DFT results

| compound | space group | system | method | E(ε) − E(0) [meV atom⁻¹] | uniaxial normal stress (compression negative) [GPa] |
|---|---|---|---|---|---|
| Cd2WMoO8 | P2 | +2.4% uniaxial strain along [001] | PBEsol | 2.950 | 3.512 |